In2Te3, 2D slab, two monolayers stacked with a 180° twist, tellurium above tellurium
functional: LDA
density of states within about 0.2 eV of the Fermi level: 0.466 states/eV per atom

A15 Ta3Sn
functional: LDA
lattice constant a: 5.228 Å
density: 15.38 g/cm³
mean distance to the nearest neighbour: 2.691 Å
mean distance from Sn to its 12 nearest neighbours: 2.923 Å
experimental value: a = 5.276 Å (A15)

Hf2N2IBr, 2D slab, 180°-twisted bilayer, I-on-N stacking
functional: LDA
theoretical band gap: 0.55 eV

ScSbTe3, 2D slab, bilayer, 0° twist, Te atop Sb
functional: LDA
remark: doubtful
electron affinity: 3.50 eV